Simulation summary

## HgZn<sub>2</sub>SSe<sub>2</sub> (space group Imm2), (0 1 0) face, 6.1 Å thick
HSE06 results
calculated electronic band gap: 2.06 eV